Simulation summary

formula & symmetry & system & functional & result \\
\hline
O4PdW & C2/c, monoclinic & (110) facet, on: cation & r2SCAN+U & ΔE_ads(H2O) at a metal/metalloid cation site -0.96 eV; ΔE_ads(NH3) at a metal/metalloid cation site -0.85 eV \\
O5Sr3Ti & P4/ncc, tetragonal & - & r²SCAN & shear modulus μ 38 GPa; elastic modulus 89 GPa \\